rev-vdW-DF2 run on reaction Mo((CH3)3CN)2(NH)* → Mo((CH3)3CN)(NH)* + (CH3)3CN* on Mo/N-terminated β-Mo2N(001) (remark: this method missed its lab check; the program warned about an electronic state) finished: activation barrier from the adsorbed reactant = 1.14 eV
optB88-vdW//rev-vdW-DF2 run on conversion of adsorbed Cp to adsorbed CHCHCHCHCH on Rh(111) (remark: the same calculation in rev-vdW-DF2 missed its lab check) finished: activation barrier from the adsorbed reactant = 1.20 eV